Computed values

α-quartz GeO2(0001) surface (space group P3221, trigonal), 7.6 Å thick film
functional: PBEsol
calculated band gap: 2.80 eV
experimental value: bulk GeO2 (hexagonal, quartz type, P3121): band gap 6.6 eV

bcc Sr
functional: PBEsol
average DOS within approximately ±0.2 eV of the Fermi level: 1.133 states/eV per atom
average Fermi velocity: 2.944 10⁵ m/s

Hg2MgTe3(100) surface (space group I-4m2, tetragonal), 4.6 Å thick film
functional: WC
CBM depth below vacuum: 3.63 eV

Si3Ge3N8 (space group C2)
functional: PBEsol
shear modulus (VRH average): 121.3 GPa
E_Hill: 309.0 GPa
highest Γ-point phonon frequency of the simulation cell: 911.2 1/cm
energy relative to the composition-weighted average of Ge3N4 and Si3N4 in their I-43d forms: 1.157 meV atom⁻¹
Poisson's ratio νH in the Hill approximation: 0.274
hardness (Vickers, empirical estimate): 18.31 GPa

BiSb3Te6 (space group Cm, monoclinic), neutral O in an interstitial position, 30-site supercell, all Δμ = 0 relative to the elemental phases
functional: PBE+D3(BJ)
remark: doubtful
ΔEf: -0.78 eV

VOCl (space group Pmmn, orthorhombic), freestanding sheet, 2-layer stack
functional: PBE+D3(BJ)
average DOS within approximately ±0.2 eV of the Fermi level: 0.750 states/eV per atom
near-EF spin polarization: 100 %
max. atomic spin moment ms: 1.881 μB

NbZr2C3 (space group Immm, orthorhombic)
functional: LAK
calculated band gap: 0.00 eV

Ta2NbRu9 (space group Cmmm)
functional: PET-OMat-S (machine-learned potential)
bulk modulus K: 255 GPa